- Zn3Pt4Mn in No. 47: r2SCAN+rVV10 mean atomic volume 14.2 Å³/atom
- Pt4BaSi4 in No. 87: PBEsol formation energy per atom -0.87 eV/atom